Simulation summary

## B1 MgO, magnesium-site iron, charge state +2, S = 2, approximate D4h symmetry
DFT-HSE06 results
total spin population on the Fe atoms: 3.64 electrons
total spin population on the Mg atoms: 0.03 electrons
total spin population on the O atoms: 0.33 electrons

## cubic Y2O3 (Ia-3), yttrium-site iron, defect charge +2, S = 3/2, Y position (6 × O, d_avg = 2.28 Å), ~S6 point symmetry
DFT-HSE06 results
total spin population on the Fe atoms: 3.30 electrons
total spin population on the O atoms: -0.32 electrons
total spin population on the Y atoms: 0.03 electrons

## β-Ga2O3 (C2/m), Fe on Ga's site next to S on O's site, charge +2, spin 5/2, on the O site with 3 Ga at a mean 1.91 Å and the Ga site with 6 O at a mean 2.00 Å, about C1 symmetry
r2SCAN on HSE06 geometries results
total spin population on the Fe atoms: 4.12 electrons
total spin population on the Ga atoms: 0.04 electrons
total spin population on the O atoms: 0.77 electrons
total spin population on the S atoms: 0.07 electrons